When the 99Ru Mössbauer spectrum of ScRu2In in Fm-3m is calculated with r2SCAN, the isomer shift against Ru metal (Ru) is -0.51 mm/s and the quadrupole coupling (Ru) is 0.00 mm/s.
We ran r2SCAN on orthorhombic Ti2PtCu3 in Fddd, #70 and found that its states at Fermi level with spin-orbit coupling is 0.44 per eV per atom and its cohesive energy with spin-orbit coupling is 4.70 eV/atom.
We ran r2SCAN on tetragonal Ba2In in I4/mmm, #139 and found that its resistivity times mean free path along worst axis is 88.5 ×10⁻¹⁶ Ω m².
When SrScAu2 in Fm-3m is calculated with r2SCAN, the absorption of a small sphere in water (400 to 700 nm) is 29 μm²/μm³ and the absorption of a small sphere in water (700 to 1350 nm) is 8.6 μm²/μm³.
When monoclinic Sc2Rh2Zn in C2/c, #15 is calculated with r2SCAN, the unscreened plasma energy of free electrons is 3.15 eV, the least unscreened plasma energy over polarisations is 2.62 eV, the lowest plasmon is 11.76 eV, the sunlight absorbed by an opaque piece is 45 %, the daylight through a 10 nm film is 23 % and the width of hyperbolic range is 0.00 eV.
We ran r2SCAN + SOC on tetragonal PtSe in P42/mmc, #131 and found that its r2SCAN gap with the coupling is 0.29 eV.
When the 119Sn Mössbauer parameters of tetragonal MgGa2SnN4 in I-42m, #121 is calculated with r2SCAN, the isomer shift against CaSnO3 or SnO2 (Sn) is 0.97 mm/s, the quadrupole splitting (Sn) is 0.41 mm/s, the field gradient Vzz (Sn) is -4.92 ×10²¹ V/m² and the field gradient's asymmetry (Sn) is 0.00.
When triclinic Ni7RhPt2 in P-1, #2 is calculated with r2SCAN, the resistivity times mean free path along worst axis is 10.7 ×10⁻¹⁶ Ω m² and the spin polarisation of current is 13 %.
When rhombohedral Sc2Cu3Ga in R-3m, #166 is calculated with r2SCAN, the mean Bader charge (Sc) is 1.49 e, the mean Bader charge (Cu) is -0.79 e and the mean Bader charge (Ga) is -0.61 e.
We ran r2SCAN on tetragonal Hf3ZrIr12 in P4/mmm, #123 and found that its permittivity at 633 nm (ε1) is 3.1 and its permittivity at 633 nm (ε2) is 22.
We ran r2SCAN + SOC on orthorhombic Li4Ba3P4 in Immm, #71 and found that its valence spin splitting is 0.00 meV, its valence spin splitting coefficient α is 0.00 eV Å, its conduction spin splitting is 0.00 meV and its conduction spin splitting coefficient α is 0.00 eV Å.
We ran HSE06 on monoclinic La6NiCl11 in C2/m, #12 and found that its calculated band gap is 0.41 eV.
We ran r2SCAN+rVV10 on tetragonal RbTbTe4 in P4/nbm, #125 and found that its electron mass (in the ab plane) is 0.40 m_e and its electron mass (along c) is 5.5 m_e.
When tetragonal Y2AgSb4 in P-4m2, #115 is calculated with r2SCAN+rVV10, the unscreened plasma energy of free electrons is 5.16 eV, the least unscreened plasma energy over polarisations is 2.80 eV, the lowest plasmon is 14.52 eV, the plasmonic quality −ε1/ε2 at 633 nm is 0.05, the sunlight absorbed by an opaque piece is 42 % and the daylight through a 10 nm film is 39 %.
When LaSeS in P4/nmm is calculated with r2SCAN, the plasma frequency is 5.23 eV, the rms Fermi velocity is 12.5 ×10⁵ m/s, the resistivity times mean free path is 23.3 ×10⁻¹⁶ Ω m², the lowest plasma frequency is 0.52 eV, the highest plasma frequency is 6.39 eV and the resistivity times mean free path along best axis is 15.7 ×10⁻¹⁶ Ω m².
We ran r2SCAN+U on LaTiSiO5 in C2/c and found that its mean spins with what they induce (Ti) is 1 μB.
We ran r2SCAN on hexagonal Y3Ir2In3 in P-62m, #189 and found that its bulk modulus is 92 GPa.
When BaPdPtGa3 in Cmcm is calculated with r2SCAN, the interband ε2 (3 eV) is 9.9 and the interband ε2 (5 eV) is 5.3.
When Rb2NiAuO4 in Cm is calculated with r2SCAN+U, the sizes of spin moments (with spin-orbit coupling, Ni) is 0.83 μB.
We ran HSE06 on SrGdCuSe2S in Cmcm and found that its calculated least direct gap is 2.28 eV.
When rhombohedral NiGe(BO3)2 in R-3, #148 is calculated with r2SCAN+U, the hole mass (in the ab plane) is 1.6 m_e and the hole mass (along c) is 6.3 m_e.
We ran r2SCAN on Na2IrN in P-3m1 and found that its nearest neighbours (Ir–N) is 1.85 Å and its nearest neighbours (Na–N) is 2.77 Å.
When trigonal BaMgCdCl6 in P-31c, #163 is calculated with r2SCAN+rVV10, the energy above hull is 41 meV/atom, the cohesive energy is 3.66 eV/atom and the density is 3.21 g/cm³.
When Mo2Zn2Al7 in C2/m is calculated with r2SCAN, the states at the Fermi level is 0.37 per eV per atom.